Relaxed structures from a DFT study of N on O's site near the interface of Al2O3 on GaN(0001)

They can include metastable forms and reference structures, such as a clean host or a free molecule. Learned potentials proposed many of the starting structures, and made any amorphous part.

A periodic cell (Al104Ga150H8N151O157, net moment 1 μB), relaxed in HSE06:
570
Lattice="11.037 11.47 0 -11.92 11.47 0 -0.3313 -0.3754 23.6772" pbc="T T T"
N -3.617 5.499 0.045
N 0.791 10.091 0.04
N -4.06 16.974 0.049
N 0.357 21.563 0.045
N 2.525 4.008 0.08
N -0.523 4.787 0.128
N -3.181 13.925 0.118
N 8.3 13.929 0.119
N 2.083 15.478 0.08
N -0.966 16.258 0.117
N 0.337 1.691 0.199
N 4.748 6.269 0.166
N -4.516 8.556 0.154
N 6.956 8.564 0.168
N -7.573 9.368 0.188
N 3.9 9.37 0.192
N -5.381 11.643 0.24
N 6.095 11.648 0.242
N -0.107 13.16 0.197
N 4.306 17.739 0.172
N 1.683 7.065 0.258
N -1.434 7.833 0.292
N -2.324 10.889 0.284
N 9.156 10.892 0.281
N 1.244 18.536 0.26
N -1.869 19.308 0.287
Ga -8.93 10.631 0.748
Ga 2.541 10.632 0.746
Ga -6.76 12.955 0.679
Ga 4.716 12.959 0.676
Ga -9.761 13.668 0.705
Ga 1.715 13.668 0.704
Ga -4.568 15.206 0.677
Ga 6.913 15.211 0.676
Ga -7.608 15.942 0.75
Ga -1.003 3.011 0.775
Ga 1.225 5.245 0.804
Ga -1.902 6.005 0.804
Ga -4.923 6.752 0.773
Ga 3.481 7.576 0.819
Ga 0.341 8.36 0.835
Ga -5.81 9.829 0.83
Ga 5.66 9.838 0.837
Ga -0.514 11.341 0.8
Ga -1.446 14.484 0.769
Ga 3.868 15.943 0.752
Ga 0.781 16.716 0.8
Ga -2.339 17.478 0.796
Ga -5.369 18.225 0.773
Ga 3.04 19.047 0.821
Ga -0.093 19.832 0.84
Ga -0.954 22.81 0.8
Ga -2.794 9.084 0.885
Ga 8.687 9.087 0.879
Ga -3.62 12.2 0.856
Ga 7.859 12.202 0.854
N 2.113 2.206 2.675
N -0.976 2.976 2.725
N 4.307 4.495 2.713
N 1.228 5.267 2.746
N -4.948 6.79 2.733
N 6.529 6.791 2.733
N -8.937 10.626 2.712
N 2.539 10.627 2.711
N -0.526 11.378 2.742
N 10.954 11.378 2.742
N -6.735 12.915 2.669
N 4.742 12.917 2.667
N 1.67 13.676 2.675
N -1.418 14.447 2.721
N -4.524 15.203 2.676
N 6.954 15.202 2.677
N 3.864 15.964 2.715
N 0.785 16.737 2.743
N -2.306 17.49 2.749
N -1.866 6.018 2.754
N 3.437 7.567 2.757
N 0.353 8.335 2.77
N -2.755 9.094 2.808
N 8.724 9.094 2.804
N -5.83 9.857 2.766
N 5.645 9.86 2.771
N -3.631 12.164 2.781
N 7.847 12.165 2.78
N 2.996 19.037 2.758
N -0.087 19.805 2.773
Ga -8.488 12.41 3.346
Ga 2.99 12.41 3.345
Ga -6.28 14.69 3.333
Ga 5.198 14.69 3.334
Ga 0.354 1.701 3.361
Ga 2.549 3.98 3.362
Ga -0.536 4.753 3.389
Ga -3.638 5.502 3.361
Ga 4.762 6.277 3.359
Ga 1.673 7.047 3.395
Ga -1.42 7.806 3.391
Ga -4.522 8.571 3.406
Ga 6.957 8.572 3.404
Ga -7.609 9.36 3.375
Ga 3.866 9.361 3.375
Ga 0.795 10.116 3.404
Ga -2.299 10.886 3.4
Ga 9.18 10.886 3.399
Ga -5.412 11.658 3.37
Ga 6.066 11.661 3.371
Ga -0.089 13.172 3.359
Ga -3.193 13.958 3.37
Ga 8.285 13.958 3.372
Ga 2.106 15.45 3.361
Ga -0.979 16.224 3.386
Ga -4.078 16.974 3.357
Ga 4.321 17.747 3.359
Ga 1.232 18.516 3.395
Ga -1.862 19.277 3.39
Ga 0.355 21.587 3.404
N 0.348 1.694 5.319
N 2.54 3.985 5.321
N -0.535 4.75 5.342
N -3.629 5.518 5.313
N 4.759 6.292 5.312
N 1.665 7.043 5.343
N -1.415 7.809 5.341
N -4.511 8.588 5.348
N 6.967 8.589 5.347
N -7.612 9.358 5.325
N 3.866 9.358 5.325
N 0.784 10.107 5.347
N -2.293 10.882 5.347
N 9.186 10.882 5.347
N -5.401 11.653 5.319
N 6.077 11.654 5.319
N -8.496 12.408 5.305
N 2.983 12.408 5.304
N -0.094 13.164 5.318
N -3.179 13.942 5.327
N 8.299 13.942 5.328
N -6.277 14.696 5.294
N 5.202 14.696 5.295
N 2.098 15.455 5.32
N -0.977 16.221 5.34
N -4.07 16.988 5.31
N 4.318 17.761 5.313
N 1.223 18.513 5.343
N -1.857 19.279 5.34
N 0.344 21.577 5.347
Ga 4.315 4.501 5.926
Ga 6.531 6.796 5.949
Ga -6.733 12.919 5.948
Ga 4.745 12.92 5.949
Ga -4.513 15.21 5.95
Ga 3.873 15.971 5.926
Ga -0.087 -0.083 5.993
Ga 2.105 2.202 5.975
Ga -0.969 2.964 5.979
Ga 1.226 5.261 5.988
Ga -1.867 6.025 5.966
Ga -4.948 6.796 5.951
Ga -8.046 7.568 5.952
Ga 3.433 7.568 5.953
Ga 0.345 8.322 5.988
Ga -2.732 9.092 5.974
Ga 8.746 9.093 5.974
Ga -5.843 9.871 5.959
Ga 5.635 9.871 5.958
Ga -8.933 10.63 5.975
Ga 2.545 10.631 5.976
Ga -0.528 11.388 5.993
Ga -3.631 12.153 5.962
Ga 7.848 12.153 5.962
Ga 1.663 13.672 5.974
Ga -1.41 14.434 5.978
Ga 6.965 15.209 5.951
Ga 0.783 16.731 5.988
Ga -2.309 17.495 5.965
Ga -0.096 19.792 5.987
N 2.097 2.201 7.935
N -0.959 2.953 7.939
N -4.065 3.741 7.9
N 4.313 4.513 7.87
N -1.87 6.022 7.916
N -4.938 6.815 7.895
N 6.541 6.815 7.893
N -8.052 7.574 7.902
N 3.427 7.575 7.902
N 0.348 8.314 7.941
N -2.713 9.092 7.924
N -5.846 9.883 7.906
N 5.632 9.882 7.905
N -8.945 10.63 7.924
N 2.533 10.63 7.924
N -11.993 11.376 7.949
N -0.515 11.376 7.949
N -3.626 12.141 7.914
N 7.852 12.141 7.914
N -6.745 12.922 7.895
N 4.733 12.922 7.896
N 1.655 13.672 7.935
N -1.4 14.423 7.939
N -4.506 15.212 7.899
N 3.871 15.983 7.87
N -2.312 17.492 7.915
N -0.094 19.784 7.941
N -3.154 20.562 7.924
N 1.217 5.261 7.959
N 0.776 16.731 7.959
Ga -2.741 2.455 8.537
Ga 2.571 3.98 8.542
Ga -6.71 6.3 8.488
Ga 4.769 6.301 8.487
Ga -4.5 8.618 8.513
Ga 6.978 8.618 8.513
Ga -7.614 9.365 8.538
Ga 3.864 9.365 8.539
Ga -3.182 13.925 8.536
Ga -6.285 14.706 8.501
Ga 5.193 14.706 8.502
Ga 2.129 15.45 8.542
Ga 0.349 1.671 8.628
Ga -0.573 4.749 8.577
Ga -3.635 5.529 8.555
Ga 1.677 7.057 8.574
Ga -1.412 7.789 8.583
Ga -10.688 10.084 8.612
Ga 0.791 10.085 8.612
Ga -2.284 10.881 8.576
Ga 9.195 10.881 8.576
Ga -5.408 11.674 8.553
Ga 6.071 11.674 8.552
Ga -8.497 12.403 8.582
Ga 2.981 12.403 8.583
Ga -0.092 13.141 8.628
Ga -1.015 16.219 8.577
Ga -4.077 17 8.555
Ga 1.236 18.527 8.574
Ga -1.854 19.259 8.583
N -6.695 6.321 10.411
N 4.784 6.322 10.41
N -4.488 8.67 10.445
N 6.991 8.669 10.445
N -6.288 14.728 10.427
N 5.19 14.728 10.428
N -2.737 2.46 10.473
N 2.601 3.979 10.503
N -3.663 5.535 10.517
N -1.407 7.755 10.537
N -7.625 9.377 10.478
N 3.854 9.378 10.479
N -2.259 10.888 10.523
N 9.22 10.888 10.524
N -5.432 11.721 10.5
N 6.047 11.72 10.5
N -8.521 12.399 10.537
N 2.957 12.399 10.539
N -3.179 13.93 10.472
N 2.159 15.449 10.504
N -4.105 17.006 10.517
N -1.849 19.225 10.537
N 0.346 1.638 10.625
N -0.602 4.746 10.552
N 1.7 7.031 10.559
N -10.675 10.02 10.577
N 0.805 10.02 10.578
N -0.095 13.109 10.626
N -1.044 16.217 10.551
N 1.258 18.501 10.558
Ga -4.087 3.722 11.047
Ga 1.224 5.218 11.003
Ga -4.528 15.192 11.046
Ga 0.782 16.689 11.003
Ga -1.004 2.932 11.14
Ga 4.378 4.559 11.068
Ga -4.965 6.873 11.066
Ga 6.514 6.873 11.066
Ga -7.986 7.589 11.081
Ga 3.493 7.589 11.082
Ga -2.703 9.111 11.088
Ga 8.775 9.111 11.089
Ga -5.846 9.925 11.058
Ga 5.633 9.924 11.058
Ga -1.446 14.402 11.139
Ga 3.936 16.028 11.07
Ga 2.124 2.217 11.201
Ga -8.938 10.615 11.206
Ga 2.541 10.616 11.208
Ga -3.638 12.146 11.164
Ga 7.841 12.146 11.164
Ga -6.772 12.994 11.162
Ga 4.708 12.994 11.162
Ga 1.682 13.688 11.204
Ga -1.944 6.023 11.269
Ga 0.341 8.238 11.251
Ga -11.986 11.272 11.293
Ga -0.508 11.272 11.293
Ga -2.385 17.493 11.269
Ga -0.101 19.708 11.25
H -3.598 12.113 12.704
H 7.882 12.113 12.704
O 1.094 5.034 12.835
O -4.888 7.393 12.829
O 6.592 7.393 12.83
O 0.651 16.505 12.835
O -7.591 7.51 12.882
O 3.89 7.509 12.883
O -2.397 8.965 12.917
O -6.146 9.995 12.874
O 5.336 9.994 12.875
O -7.122 13.41 12.934
O 4.362 13.407 12.934
O -4.605 14.845 12.869
O 6.874 14.845 12.871
O -7.157 16.248 12.916
O 4.317 16.245 12.92
O -2.838 20.436 12.919
O 1.838 2.464 13.041
O 1.396 13.936 13.045
O -1.086 3.008 13.078
O -2.443 6.139 13.131
O -0.24 10.711 13.091
O -8.92 10.837 13.092
O 2.561 10.84 13.096
O -1.528 14.479 13.077
O -2.884 17.61 13.132
O -0.683 22.182 13.092
O 0.229 7.856 13.162
O -0.213 19.327 13.162
Al -3.331 7.678 13.659
Al -6.319 14.777 13.739
Al 5.158 14.775 13.741
Al -3.772 19.148 13.66
Al 0.508 3.593 13.786
Al -6.178 8.384 13.801
Al 5.302 8.382 13.803
Al 0.064 15.064 13.786
Al -2.758 2.906 13.882
Al 4.033 6.075 13.913
Al 0.837 6.38 13.939
Al -7.312 10.889 13.936
Al 4.171 10.888 13.937
Al -3.2 14.376 13.882
Al 3.589 17.547 13.913
Al 0.395 17.851 13.938
Al -0.903 9.208 14.063
Al -1.345 20.679 14.065
Al -10.346 11.139 14.308
Al 1.132 11.14 14.309
Al -9.082 13.871 14.526
Al 2.389 13.874 14.535
O -3.266 12.804 14.746
O 8.212 12.804 14.749
O -0.291 5.238 14.826
O 2.432 6.202 14.755
O -4.507 8.623 14.847
O -0.734 16.709 14.826
O 1.988 17.672 14.756
Al -2.142 5.741 14.911
O 6.974 8.621 14.851
Al -2.584 17.212 14.911
O -7.222 9.42 14.972
O 4.261 9.419 14.974
O -6.39 11.94 15.004
O 5.085 11.941 15.008
O -7.801 15.059 14.995
O 3.676 15.052 15.003
O -6.391 6.866 15.053
O 5.089 6.864 15.054
O -1.838 7.626 15.101
O -2.278 19.095 15.105
O 0.419 0.785 15.176
O -2.509 4.025 15.177
O 0.709 9.628 15.234
O -2.031 10.25 15.21
O 9.448 10.25 15.213
O -8.879 12.218 15.217
O 2.594 12.224 15.227
O -0.025 12.256 15.173
O -5.265 14.447 15.218
O 6.212 14.449 15.22
O -2.949 15.495 15.176
O 0.266 21.098 15.236
O 1.352 3.146 15.354
Al -1.776 11.976 15.363
Al 9.704 11.976 15.366
O 0.902 14.62 15.359
Al -4.898 12.643 15.581
Al 6.579 12.643 15.581
O -3.952 5.945 15.662
O -4.391 17.415 15.666
Al -3.51 9.64 15.931
Al 7.97 9.639 15.935
Al -4.975 7.327 16.119
Al 6.504 7.325 16.122
Al -4.017 4.223 16.286
Al -4.458 15.691 16.287
Al 2.424 6.491 16.504
O -4.22 11.093 16.543
O 7.257 11.092 16.545
Al -7.42 12.309 16.492
Al 4.055 12.311 16.497
Al 1.981 17.959 16.507
Al 0.625 1.979 16.633
Al -0.161 5.07 16.628
Al 0.18 13.444 16.636
Al -0.602 16.533 16.627
Al -7.41 9.156 16.66
Al 4.072 9.157 16.662
Al -7.578 15.427 16.723
Al 3.905 15.425 16.73
O -1.149 1.451 16.834
O -8.895 8.216 16.841
O 2.586 8.217 16.84
O -1.594 12.917 16.833
O 0.749 6.5 16.889
Al 0.973 9.092 16.887
O 0.307 17.961 16.896
Al 0.53 20.563 16.889
O -1.749 5.827 16.958
Al -1.864 7.609 17.018
O -2.188 17.293 16.965
Al -2.307 19.075 17.024
O -3.51 8.279 17.077
O 7.97 8.279 17.082
O -5.771 12.901 17.195
O 5.708 12.904 17.196
O -6.153 8.054 17.348
O -8.107 13.833 17.276
O 3.375 13.834 17.294
O 3.232 5.215 17.411
O 5.328 8.051 17.352
O -0.714 8.897 17.435
O -6.002 15.983 17.365
O 5.481 15.984 17.372
O 2.792 16.683 17.412
O -1.156 20.362 17.443
O -0.006 3.561 17.506
O -7.503 10.752 17.456
O 3.975 10.753 17.458
O -0.454 15.028 17.513
O -2.972 3.821 17.77
O -3.412 15.286 17.767
Al -1.919 2.459 18.023
Al -2.36 13.924 18.025
Al -4.773 11.828 18.064
Al 6.706 11.832 18.064
O -10.412 12.873 18.122
O 1.054 12.866 18.123
O -9.931 9.856 18.471
O 1.547 9.853 18.473
Al -2.418 5.358 18.696
O -3.426 12.647 18.748
O 8.056 12.648 18.747
Al -2.858 16.819 18.7
O -1.786 7.218 18.999
Al -8.635 13.79 18.96
Al 2.863 13.796 18.983
O -2.229 18.673 19.014
Al -6.412 7.683 19.064
Al 5.071 7.684 19.07
Al -1.21 9.304 19.115
Al -1.643 20.786 19.121
O -5.574 10.795 19.245
O 5.903 10.801 19.244
Al 1.084 11.449 19.205
Al -10.388 11.452 19.205
Al -6.042 16.1 19.19
Al 5.45 16.111 19.198
O -0.636 11.019 19.313
O -1.074 22.501 19.305
Al 0.305 3.475 19.383
O 2.129 3.681 19.351
O -0.773 4.963 19.447
Al 2.926 5.322 19.376
O -6.83 6.015 19.419
O 4.648 6.015 19.423
O -7.738 8.818 19.423
O 3.74 8.816 19.42
O -2.799 10.117 19.366
O 8.686 10.121 19.386
Al -7.392 10.656 19.355
Al 4.084 10.654 19.355
Al -0.132 14.93 19.387
O 1.693 15.149 19.353
Al 2.489 16.791 19.375
O -0.922 2.204 19.499
O 1.669 6.646 19.458
O -1.363 13.662 19.5
O -1.219 16.42 19.47
O 1.236 18.117 19.455
O -8.532 12.074 19.596
O 2.945 12.074 19.599
O -3.943 5.202 19.708
Al 1.935 8.449 19.651
Al -2.065 11.968 19.68
Al 9.418 11.979 19.685
O -7.126 14.738 19.663
O 4.366 14.75 19.679
O -4.395 16.655 19.696
Al 1.495 19.921 19.651
Al -0.203 6.667 19.815
Al -0.631 18.131 19.814
O -4.992 8.103 19.944
O 6.493 8.115 19.948
Al -4.371 9.691 19.873
Al 7.107 9.707 19.883
O 0.105 8.501 20.079
O -0.332 19.97 20.074
O -10.342 11.199 21.137
O 1.133 11.191 21.137
O 0.534 3.63 21.311
O 3.043 5.139 21.302
O -7.506 10.626 21.322
O 3.967 10.623 21.323
O 0.096 15.084 21.312
O 2.606 16.605 21.303
O -2.607 12.093 21.413
O 8.878 12.109 21.416
O -5.19 13.571 21.354
O 6.292 13.576 21.355
O -9.445 8.662 21.469
O 2.026 8.656 21.47
O 2.962 13.756 21.55
O -6.136 16.215 21.533
O 5.362 16.25 21.538
O -2.516 3.861 21.591
O -0.703 6.317 21.556
O -4.241 9.757 21.641
O 7.216 9.794 21.649
O -8.519 13.755 21.555
Al -6.692 14.407 21.555
Al 4.797 14.421 21.564
O -2.953 15.301 21.585
Al -4.337 16.54 21.639
O -1.073 17.794 21.565
Al -3.878 5.131 21.655
O -3.463 6.922 21.73
O -6.656 7.645 21.748
O 4.805 7.652 21.745
O -1.453 9.26 21.747
Al -8.758 11.929 21.679
Al 2.716 11.928 21.677
N -3.918 18.361 21.739
O -1.868 20.76 21.747
Al 0.469 9.597 21.767
Al 0.04 21.08 21.774
Al 2.233 3.647 21.865
Al -0.872 4.521 21.922
Al -4.852 8.069 21.893
Al 6.594 8.102 21.91
Al -3.576 13.593 21.908
Al 7.904 13.61 21.91
Al 1.793 15.114 21.866
Al -1.312 15.994 21.904
Al 4.48 5.897 21.979
Al -7.819 9.009 22.01
Al 3.646 9.011 22.014
Al 4.034 17.369 21.988
Al -1.854 7.524 22.145
Al -2.717 10.473 22.143
Al 8.762 10.481 22.138
Al -2.233 19.01 22.133
H -0.018 1.296 22.857
H 1.348 6.716 22.917
H -5.677 11.237 22.898
H 5.803 11.236 22.9
H -0.458 12.766 22.855
H 0.901 18.187 22.919
N -8.827 11.984 23.656
N 2.648 11.986 23.654
N -6.662 14.334 23.66
N 4.816 14.34 23.657
